Relaxed structures from a DFT study of these cases:
- the reaction Hf(hfac)3* + F* + Hhfac(g) → Hf(hfac)4* + HF(g) at a top Hf atom (originally bonded to 6 F) on HfF4(-111)
- the reaction Hf(hfac)4* → Hf vacancy + Hf(hfac)4(g) at a top Hf atom (originally bonded to 6 F) on HfF4(-111)
- the reaction Hf* + 4 F* → Hf vacancy + HfF4(g) at a top Hf atom (originally bonded to 6 F) on HfF4(-111)
- the reaction Hf* + 4 F* + 4 Hhfac(g) → Hf vacancy + Hf(hfac)4(g) + 4 HF(g) at a top Hf atom (originally bonded to 6 F) on HfF4(-111)
- the etch reaction HfF4(s) + 4 Hhfac(g) → Hf(hfac)4(g) + 4 HF(g) of bulk HfF4 (C2/c)
- a top Hf atom (originally bonded to 6 F) carrying 3 hfac (the surface has 3 F fewer) on HfF4(-111)
- a top Hf atom (originally bonded to 6 F) carrying 4 hfac (the surface has 4 F fewer) on HfF4(-111)

They can include metastable forms and reference structures, such as a clean host or a free molecule. Learned potentials proposed many of the starting structures, and made any amorphous part.

A slab (C20F176H4Hf39O8), relaxed in r2SCAN+rVV10 with the first 69 atoms held:
247
Lattice="12.5099 0 0 -5.5877 14.193 0 0 0 35" pbc="T T F"
F 2.806 2.562 6
F 9.289 7.303 6.003
F 3.25 12.025 6.001
F 7.399 2.317 6.46
F 1.357 7.042 6.458
F 7.832 11.774 6.458
F 9.179 4.508 6.99
F 3.135 9.234 7.002
F -2.896 13.965 7
Hf 2.873 1.562 7.592
Hf 9.352 6.297 7.591
Hf 3.318 11.026 7.593
F 4.962 1.694 7.654
F -1.068 6.424 7.657
F 5.406 11.157 7.656
F 10.967 2.08 7.878
F 4.935 6.812 7.878
F -1.099 11.543 7.879
F 0.926 1.595 8.066
F 7.404 6.326 8.066
F 1.37 11.058 8.068
Hf 6.797 2.468 8.224
Hf 0.766 7.2 8.225
Hf 7.242 11.93 8.226
F 5.95 4.295 8.403
F -0.084 9.026 8.404
F 6.392 13.757 8.407
F 2.838 3.26 8.813
F 9.318 7.992 8.816
F 3.283 12.723 8.813
F 7.476 0.687 8.967
F 1.449 5.42 8.967
F 7.925 10.15 8.967
F 8.323 3.148 9.326
F 2.291 7.88 9.329
F -3.742 12.61 9.329
F 3.163 0.768 9.55
Hf 11.789 1.54 9.489
F 9.638 5.498 9.549
Hf 5.758 6.271 9.489
Hf -0.275 11.001 9.49
F 3.607 10.232 9.551
F 9.937 0.584 9.859
F 3.909 5.311 9.859
F -2.126 10.045 9.86
F 5.786 2.323 10.029
F 0.604 3.093 10.028
F -0.245 7.053 10.029
F 7.082 7.824 10.027
F 6.231 11.78 10.029
F 1.05 12.554 10.03
F 10.603 3.17 10.136
F 4.571 7.9 10.135
F -1.461 12.632 10.136
F 0.861 0.434 10.394
F 7.336 5.162 10.395
F 1.303 9.893 10.395
Hf 2.266 4.192 10.596
Hf 8.743 8.924 10.597
Hf 2.71 13.655 10.597
F 3.833 2.986 11.087
Hf 9.09 4.203 11.057
F -2.197 7.72 11.088
Hf 3.058 8.934 11.057
F 4.281 12.452 11.087
Hf -2.975 13.665 11.057
F 6.87 0.623 11.476
F 0.838 5.354 11.476
F 7.316 10.086 11.477
F 11.542 1.499 11.596
F 5.505 6.234 11.621
F -0.53 10.91 11.616
F 4.408 0.51 11.697
F -1.629 5.229 11.694
F 4.832 9.953 11.691
F 7.492 3.021 11.78
F 1.445 7.775 11.793
F -4.524 12.446 11.787
Hf -0.495 6.918 12.05
Hf 5.974 11.643 12.03
Hf 5.543 2.194 12.06
F 9.236 0.395 12.226
F 3.204 5.156 12.23
F -2.844 9.861 12.244
F 1.72 3.086 12.33
F 8.175 7.759 12.264
F 2.109 12.574 12.36
F 2.091 0.626 12.646
F 9.84 3.004 12.587
F 8.529 5.345 12.638
F 3.826 7.765 12.595
F 2.484 10.088 12.644
F -2.138 12.49 12.568
F 5.968 13.537 12.734
F 5.468 4.095 12.835
F -0.6 8.812 12.944
Hf 10.659 1.235 13.447
F -2.097 6.933 13.408
Hf -1.456 10.739 13.449
F 4.343 11.711 13.368
F 3.944 2.233 13.453
Hf 4.596 6.014 13.471
F 0.134 1.621 13.783
F 0.302 6.322 13.825
F 6.581 6.351 13.836
F 0.511 11.029 13.846
F 6.352 1.607 13.868
F 6.652 10.991 13.857
Hf 8.539 6.839 14.141
Hf 2.465 11.568 14.149
Hf 2.06 2.134 14.188
F -3.418 11.157 14.202
F 2.702 6.267 14.321
F 8.76 1.407 14.366
F 8.141 8.844 14.42
F 1.49 4.065 14.62
F 1.787 13.485 14.753
F 10.732 2.762 14.929
F 9.219 4.999 14.938
F -1.351 12.271 14.93
F 10.862 0.014 14.999
F 2.642 0.247 15.008
F 4.692 7.563 14.986
F 3.288 9.784 14.963
F 4.741 4.822 15.134
F -1.589 9.662 15.252
Hf 7.755 10.575 15.56
F 3.799 12.173 15.571
Hf 7.271 1.136 15.712
Hf 1.217 5.942 15.683
F -2.62 7.326 15.681
F 5.203 0.268 15.813
F 3.432 2.558 15.766
F -0.653 4.89 15.764
F 6.135 9.389 15.914
F 0.962 2.039 15.993
F 7.498 6.889 15.977
F 1.495 11.331 15.993
F -0.109 7.447 16.08
F 6.047 2.705 16.184
F 6.548 12.05 16.299
F 2.515 7.498 16.44
F 8.567 2.622 16.504
Hf 10.12 3.983 16.478
F 2.776 4.908 16.55
F -3.417 11.937 16.518
Hf -1.999 13.432 16.523
Hf 4.133 8.839 16.562
F 9.062 0.215 16.747
F 8.788 9.415 16.77
Hf 4.393 3.817 17.157
Hf -1.711 8.505 17.158
Hf 4.808 12.927 17.183
F 0.058 9.606 17.284
F 4.729 10.674 17.315
F 1.95 0.138 17.435
F 11.839 0.206 17.423
F 8.563 4.946 17.351
F 5.996 5.076 17.36
F -0.67 12.058 17.374
F 11.299 2.603 17.453
F 6.851 0.58 17.6
F 5.195 7.5 17.582
F 2.572 9.657 17.636
F 0.869 5.675 17.677
Hf 0.687 1.77 18.037
Hf 7.322 6.619 18.032
F 2.833 12.295 18.002
F 2.53 2.602 18.063
F -1.649 4.995 18.054
F 9.306 7.282 18.064
Hf 1.139 11.187 18.066
F 4.244 0.088 18.243
F -2.059 9.745 18.544
F 5.205 2.448 18.567
F -0.75 7.361 18.625
F 3.944 4.721 18.763
F 7.12 8.326 18.857
F 5.143 12.727 19.023
F 0.391 3.589 19.094
F -3.62 11.952 19.165
F 0.706 12.919 19.32
Hf 5.859 0.721 19.487
Hf -0.181 5.555 19.501
F 7.43 5.636 19.642
F 3.304 7.847 19.588
F 0.576 0.932 19.716
F 1.033 10.308 19.721
F 4.159 9.82 19.878
F 7.495 1.379 20.139
F 1.344 5.946 20.534
C 3.867 8.671 20.498
C -3.279 12.076 20.47
F -2.094 11.488 20.642
F -1.449 4.902 20.726
F -3.127 13.38 20.711
H 4.401 6.046 20.916
F 4.811 0.701 21.042
F -0.911 7.541 21.121
C 5.116 8.059 21.139
F 5.703 3.964 21.169
C 5.171 6.687 21.32
F 2.961 8.918 21.444
C -4.351 11.446 21.373
O 5.979 8.908 21.493
H 7.069 13.284 21.476
O 8.32 10.218 21.607
C 7.14 12.268 21.833
C 6.285 6.148 21.961
F 7.649 4.206 22.096
C 6.393 4.621 22.114
O 7.216 6.795 22.508
C -0.785 7.697 22.48
F 3.915 12.133 22.528
O -3.08 8.153 22.638
F 0.41 8.232 22.698
F 5.136 13.917 22.7
C 6.218 11.787 22.759
F -0.821 6.487 23.024
C -1.948 8.56 22.997
Hf 7.427 8.884 23.076
C 5.004 12.654 23.119
F 5.856 4.289 23.309
O 6.242 10.679 23.351
C -1.64 9.64 23.817
F 3.236 6.833 23.934
H -0.609 9.877 24.021
O 5.58 8.325 24.071
O -3.887 10.263 24.263
C -2.646 10.411 24.391
F 4.796 12.666 24.436
F -2.63 12.744 24.626
C 5.266 7.472 24.943
O 8.056 7.835 24.874
C 3.75 7.279 25.089
C -2.267 11.618 25.261
F 3.162 8.443 25.382
F -0.954 11.684 25.505
C 6.141 6.747 25.742
C 7.502 7.023 25.659
F 9.444 5.72 25.918
F 3.44 6.399 26.048
F -2.91 11.572 26.43
H 5.769 6.035 26.459
C 8.485 6.336 26.616
F 7.887 5.432 27.398
F 9.065 7.253 27.403

A slab (C20F176H4Hf39O8), relaxed in r2SCAN+rVV10 with the first 69 atoms held:
247
Lattice="12.5099 0 0 -5.5877 14.193 0 0 0 35" pbc="T T F"
F 2.806 2.562 6
F 9.289 7.303 6.003
F 3.25 12.025 6.001
F 7.399 2.317 6.46
F 1.357 7.042 6.458
F 7.832 11.774 6.458
F 9.179 4.508 6.99
F 3.135 9.234 7.002
F -2.896 13.965 7
Hf 2.873 1.562 7.592
Hf 9.352 6.297 7.591
Hf 3.318 11.026 7.593
F 4.962 1.694 7.654
F -1.068 6.424 7.657
F 5.406 11.157 7.656
F 10.967 2.08 7.878
F 4.935 6.812 7.878
F -1.099 11.543 7.879
F 0.926 1.595 8.066
F 7.404 6.326 8.066
F 1.37 11.058 8.068
Hf 6.797 2.468 8.224
Hf 0.766 7.2 8.225
Hf 7.242 11.93 8.226
F 5.95 4.295 8.403
F -0.084 9.026 8.404
F 6.392 13.757 8.407
F 2.838 3.26 8.813
F 9.318 7.992 8.816
F 3.283 12.723 8.813
F 7.476 0.687 8.967
F 1.449 5.42 8.967
F 7.925 10.15 8.967
F 8.323 3.148 9.326
F 2.291 7.88 9.329
F -3.742 12.61 9.329
F 3.163 0.768 9.55
Hf 11.789 1.54 9.489
F 9.638 5.498 9.549
Hf 5.758 6.271 9.489
Hf -0.275 11.001 9.49
F 3.607 10.232 9.551
F 9.937 0.584 9.859
F 3.909 5.311 9.859
F -2.126 10.045 9.86
F 5.786 2.323 10.029
F 0.604 3.093 10.028
F -0.245 7.053 10.029
F 7.082 7.824 10.027
F 6.231 11.78 10.029
F 1.05 12.554 10.03
F 10.603 3.17 10.136
F 4.571 7.9 10.135
F -1.461 12.632 10.136
F 0.861 0.434 10.394
F 7.336 5.162 10.395
F 1.303 9.893 10.395
Hf 2.266 4.192 10.596
Hf 8.743 8.924 10.597
Hf 2.71 13.655 10.597
F 3.833 2.986 11.087
Hf 9.09 4.203 11.057
F -2.197 7.72 11.088
Hf 3.058 8.934 11.057
F 4.281 12.452 11.087
Hf -2.975 13.665 11.057
F 6.87 0.623 11.476
F 0.838 5.354 11.476
F 7.316 10.086 11.477
F 11.53 1.51 11.608
F 5.454 6.186 11.574
F -0.541 10.942 11.606
F 4.406 0.501 11.716
F -1.648 5.241 11.71
F 4.847 9.963 11.698
F 7.5 3.019 11.785
F 1.482 7.745 11.787
F -4.546 12.474 11.763
Hf -0.489 6.921 12.037
Hf 5.546 2.189 12.065
Hf 5.987 11.653 12.051
F 3.2 5.142 12.233
F -2.844 9.86 12.22
F 9.214 0.421 12.252
F 1.702 3.103 12.341
F 8.21 7.788 12.282
F 2.123 12.572 12.339
F 2.075 0.646 12.64
F 9.852 3.029 12.604
F 8.521 5.331 12.65
F 3.857 7.778 12.614
F 2.498 10.115 12.611
F -2.215 12.463 12.595
F 5.93 13.561 12.745
F -0.556 8.814 12.821
F 5.482 4.093 12.853
F 3.933 2.256 13.432
F -2.081 6.969 13.449
Hf -1.458 10.7 13.447
F 4.365 11.689 13.414
Hf 10.636 1.255 13.466
Hf 4.599 6.014 13.461
F 6.555 6.483 13.65
F 0.112 1.621 13.807
F 0.294 6.34 13.826
F 0.522 11.061 13.804
F 6.327 1.596 13.884
F 6.832 11.203 13.872
Hf 8.535 6.808 14.107
Hf 2.457 11.582 14.142
Hf 2.054 2.15 14.174
F 2.695 6.249 14.294
F -3.357 10.86 14.342
F 8.732 1.537 14.407
F 7.93 8.736 14.546
F 1.41 4.067 14.645
F 1.94 13.537 14.683
F -1.37 12.228 14.92
F 10.779 0.003 15.019
F 2.753 0.302 14.964
F 10.722 2.784 14.986
F 9.188 4.978 14.969
F 4.665 7.485 15.044
F 3.011 9.721 14.96
F -1.311 9.519 15.124
F 4.833 4.858 15.159
F 5.669 9.685 15.389
Hf 7.264 1.137 15.747
F 3.444 2.632 15.725
Hf 1.215 5.948 15.657
Hf 7.63 10.439 15.669
F 3.808 12.005 15.658
F 5.356 0.141 15.838
F -0.748 4.966 15.793
F 7.354 6.628 15.789
F -2.729 7.337 15.752
F 0.996 2.002 15.988
F 1.403 11.506 15.983
F -0.128 7.415 16.12
F 6.036 2.72 16.2
F 2.462 7.493 16.445
F 6.463 11.996 16.384
F -3.59 12.102 16.408
Hf 10.096 4.017 16.529
F 2.814 4.955 16.489
Hf 4.078 8.897 16.5
Hf -2.036 13.392 16.469
F 8.563 2.687 16.618
F -3.212 9.761 16.622
F 8.978 0.196 16.711
Hf 4.403 3.868 17.144
Hf -1.645 8.545 17.15
F 7.177 8.916 17.165
F 0.104 9.618 17.234
Hf 4.783 12.945 17.186
F 1.94 0.153 17.389
F 11.399 2.666 17.42
F -0.81 12 17.404
F 11.8 0.237 17.464
F 6.032 5.141 17.465
F 8.548 5.169 17.458
F 4.788 10.52 17.481
F 0.85 5.552 17.617
F 5.184 7.598 17.621
F 2.524 9.722 17.575
F 6.893 0.814 17.738
Hf 7.247 6.851 17.809
Hf 0.732 1.76 18.032
F 2.556 2.637 18.009
Hf 1.102 11.232 18.04
F 2.818 12.302 18.008
F 4.232 0.19 18.081
F 9.137 7.559 18.107
F -1.709 4.883 18.219
F 5.186 2.541 18.632
F -0.818 7.251 18.63
F 3.892 4.783 18.72
F -1.861 9.641 18.692
F 7.641 11.707 18.9
F 5.06 12.742 19.023
F 0.503 3.564 19.189
F 0.634 12.99 19.189
F 9.421 1.173 19.344
Hf 5.695 0.746 19.491
Hf -0.097 5.513 19.476
F -2.913 12.32 19.599
F 0.856 0.84 19.673
F 6.975 6.736 19.668
F 1.039 10.393 19.717
F 3.876 9.131 19.78
C -4.075 11.761 19.981
F 11.109 2.246 20.164
F 1.389 6.281 20.33
C 9.824 1.893 20.405
F 9.112 3.016 20.44
F -3.831 10.502 20.366
F 4.283 0.619 20.736
F 7.069 1.305 20.66
F -1.261 5.239 20.936
F 4.424 7.415 20.985
C 3.985 8.671 21.047
C -4.742 12.492 21.156
O 6.545 12.251 21.271
F 2.768 8.675 21.59
O 4.778 14.148 21.587
C 9.81 1.083 21.706
C 4.915 9.593 21.845
F 0.441 12.73 21.782
H -2.903 13.418 21.773
O 4.464 10.768 21.966
C -3.936 13.235 22.019
H 6.382 8.07 22.147
C 6.097 9.088 22.36
O 2.938 12.679 22.731
H 8.852 2.643 22.807
C 9.321 1.674 22.857
Hf 5.149 12.536 22.948
C 0.636 12.935 23.095
C 6.9 9.88 23.186
C -4.484 13.789 23.161
F 6.179 0.066 23.312
F 8.477 8.084 23.258
F -3.284 10.105 23.479
C 2.012 12.408 23.532
F 3.233 0.566 23.637
O 6.681 11.058 23.551
O 6.83 13.681 23.566
C 8.199 9.291 23.76
F -0.376 12.368 23.754
C 1.976 0.459 24.079
C 9.48 1.038 24.09
F 1.458 1.692 24.166
O 4.43 14.119 24.302
O 4.472 11.537 24.705
C 2.112 11.764 24.765
F 8.433 2.924 25.121
F 8.105 9.183 25.089
C 3.347 11.371 25.255
H 1.222 11.57 25.341
F -3.58 14.126 25.308
C 8.952 1.716 25.363
F 7.988 0.949 25.899
F 9.928 1.848 26.261
F 4.043 9.465 26.443
C 3.437 10.648 26.604
F 2.234 10.431 27.147
F 4.159 11.374 27.463

A slab (C20F176H4Hf39O8), relaxed in r2SCAN+rVV10 with the first 69 atoms held:
247
Lattice="12.5099 0 0 -5.5877 14.193 0 0 0 35" pbc="T T F"
F 2.806 2.562 6
F 9.289 7.303 6.003
F 3.25 12.025 6.001
F 7.399 2.317 6.46
F 1.357 7.042 6.458
F 7.832 11.774 6.458
F 9.179 4.508 6.99
F 3.135 9.234 7.002
F -2.896 13.965 7
Hf 2.873 1.562 7.592
Hf 9.352 6.297 7.591
Hf 3.318 11.026 7.593
F 4.962 1.694 7.654
F -1.068 6.424 7.657
F 5.406 11.157 7.656
F 10.967 2.08 7.878
F 4.935 6.812 7.878
F -1.099 11.543 7.879
F 0.926 1.595 8.066
F 7.404 6.326 8.066
F 1.37 11.058 8.068
Hf 6.797 2.468 8.224
Hf 0.766 7.2 8.225
Hf 7.242 11.93 8.226
F 5.95 4.295 8.403
F -0.084 9.026 8.404
F 6.392 13.757 8.407
F 2.838 3.26 8.813
F 9.318 7.992 8.816
F 3.283 12.723 8.813
F 7.476 0.687 8.967
F 1.449 5.42 8.967
F 7.925 10.15 8.967
F 8.323 3.148 9.326
F 2.291 7.88 9.329
F -3.742 12.61 9.329
F 3.163 0.768 9.55
Hf 11.789 1.54 9.489
F 9.638 5.498 9.549
Hf 5.758 6.271 9.489
Hf -0.275 11.001 9.49
F 3.607 10.232 9.551
F 9.937 0.584 9.859
F 3.909 5.311 9.859
F -2.126 10.045 9.86
F 5.786 2.323 10.029
F 0.604 3.093 10.028
F -0.245 7.053 10.029
F 7.082 7.824 10.027
F 6.231 11.78 10.029
F 1.05 12.554 10.03
F 10.603 3.17 10.136
F 4.571 7.9 10.135
F -1.461 12.632 10.136
F 0.861 0.434 10.394
F 7.336 5.162 10.395
F 1.303 9.893 10.395
Hf 2.266 4.192 10.596
Hf 8.743 8.924 10.597
Hf 2.71 13.655 10.597
F 3.833 2.986 11.087
Hf 9.09 4.203 11.057
F -2.197 7.72 11.088
Hf 3.058 8.934 11.057
F 4.281 12.452 11.087
Hf -2.975 13.665 11.057
F 6.87 0.623 11.476
F 0.838 5.354 11.476
F 7.316 10.086 11.477
F 11.55 1.495 11.602
F 5.532 6.25 11.632
F -0.563 10.935 11.603
F 4.409 0.506 11.708
F -1.628 5.235 11.704
F 4.831 9.945 11.675
F 7.509 3.025 11.778
F 1.457 7.753 11.777
F -4.553 12.475 11.796
Hf -0.489 6.928 12.034
Hf 5.542 2.201 12.055
Hf 5.983 11.618 12.074
F 9.231 0.416 12.218
F 3.219 5.149 12.238
F -2.865 9.873 12.24
F 1.698 3.084 12.305
F 8.162 7.817 12.337
F 2.141 12.546 12.361
F 2.084 0.659 12.616
F 9.863 3.021 12.599
F 8.542 5.374 12.611
F 3.826 7.753 12.562
F -2.197 12.483 12.597
F 2.481 10.018 12.696
F 5.478 4.098 12.848
F -0.585 8.822 12.842
F 5.915 13.527 12.806
Hf 10.651 1.25 13.431
F 3.936 2.252 13.435
F -2.095 6.971 13.414
F 4.352 11.621 13.399
Hf 4.621 6.056 13.478
Hf -1.478 10.728 13.457
F 0.128 1.592 13.804
F 6.368 1.638 13.84
F 0.297 6.406 13.842
F 6.741 10.915 13.844
F 0.494 11.045 13.782
F 6.616 6.305 13.858
Hf 8.548 6.822 14.136
Hf 2.048 2.153 14.155
Hf 2.433 11.515 14.158
F 8.764 1.433 14.345
F 2.712 6.297 14.286
F -3.323 10.995 14.38
F 1.451 4.113 14.529
F 8.226 8.762 14.694
F 1.694 13.494 14.723
F 10.757 2.775 14.946
F 9.182 4.952 14.928
F 4.689 7.566 14.917
F -1.324 12.266 14.941
F 2.618 0.276 14.95
F 10.838 0.093 15.064
F 3.294 9.821 15.11
F 4.776 4.851 15.186
F -1.336 9.494 15.168
F 3.661 12.36 15.486
Hf 1.269 5.95 15.626
F 5.208 0.321 15.739
Hf 7.268 1.132 15.682
F 3.434 2.538 15.729
F -0.691 4.975 15.73
F -2.483 7.114 15.725
Hf 7.7 10.599 15.788
F 6.047 9.353 15.91
F 6.497 12.268 15.915
F 0.976 2.181 15.983
F 7.575 6.797 15.995
F 1.366 11.286 15.974
F 6.025 2.686 16.141
F 0.023 7.554 16.147
F 8.561 2.714 16.476
Hf 10.16 3.998 16.478
F 2.738 4.838 16.458
F 2.617 7.452 16.502
F -3.462 12.151 16.51
Hf -1.982 13.501 16.468
F 9.026 0.328 16.7
Hf 4.178 8.86 16.756
F -3.14 9.69 16.812
Hf 4.868 13.067 16.949
Hf -1.664 8.378 17.027
Hf 4.4 3.808 17.088
F 4.669 10.926 17.163
F 11.986 0.29 17.329
F 5.372 7.196 17.288
F 2.021 0.305 17.39
F 6.192 4.836 17.397
F 8.679 5.025 17.424
F -0.666 12.179 17.385
F 11.346 2.657 17.486
F 6.822 0.63 17.589
F 0.838 5.626 17.559
F 2.425 9.712 17.594
F -0.369 9.759 17.698
F 7.305 10.637 17.666
F 2.732 12.418 17.907
Hf 0.752 1.824 18.021
Hf 7.256 6.498 17.986
F 9.169 7.507 18.022
F 2.588 2.729 18.051
F -1.592 4.993 18.137
Hf 1.146 11.286 18.077
F 4.258 0.214 18.176
F 5.205 2.542 18.583
F 4.013 4.911 18.584
F -0.875 7.379 18.667
F 4.511 8.928 18.79
F 4.988 13.112 18.83
F 6.848 8.114 19.031
F 0.454 3.624 19.192
F -3.359 12.638 19.35
Hf -0.042 5.598 19.449
F 0.657 12.991 19.366
Hf 5.821 0.776 19.463
F 0.703 0.978 19.703
O 7.428 5.582 19.735
F 1.193 10.485 19.778
F -2.731 10.609 19.76
F 1.546 6.477 19.902
F 7.429 1.513 20.117
F 9.182 3.665 20.316
C -3.414 11.643 20.265
O 7.345 10.061 20.408
O 4.897 6.711 20.541
O 4.862 10.896 20.629
C 7.634 11.272 20.574
Hf 5.599 8.867 20.719
C 7.186 4.866 20.773
F 3.211 12.934 20.917
F 4.711 0.813 20.982
F -2.882 7.757 20.998
C 5.4 11.989 20.966
C 6.763 12.27 20.981
F 2.922 4.405 21.095
F -0.911 5.437 21.105
F 10.447 0.116 21.238
C 4.904 5.678 21.23
H 7.111 13.276 21.159
C 8.415 4.131 21.315
C 6 4.793 21.44
F -2.781 12.075 21.356
O 3.6 8.788 21.473
C 4.422 13.07 21.455
O 7.064 7.721 21.604
F 0.991 8.413 21.605
C 3.589 5.231 21.934
F 9.148 5.013 22.011
F 8.103 3.13 22.13
H 5.911 4.063 22.231
F 2.799 6.243 22.242
C 9.308 8.058 22.27
F -3.092 9.395 22.403
C 3.043 9.249 22.5
C 7.872 7.626 22.594
C 1.518 9.068 22.627
O 5.85 9.661 22.683
F 0.929 10.272 22.719
F 4.29 12.92 22.794
F 3.841 4.531 23.045
F -2.296 7.497 23.07
O 5.221 6.942 23.553
C 3.667 9.904 23.562
C 5.041 10.046 23.576
F 1.236 8.392 23.753
C 7.568 7.221 23.861
C 6.224 6.935 24.257
H 3.077 10.262 24.39
F 6.658 11.557 24.393
H 8.358 7.163 24.594
C 5.728 10.684 24.788
F 6.337 9.729 25.514
F 4.863 11.319 25.582
C 6.006 6.534 25.737
F 5.913 5.192 25.813
F 4.873 7.055 26.207
F 7.009 6.918 26.541
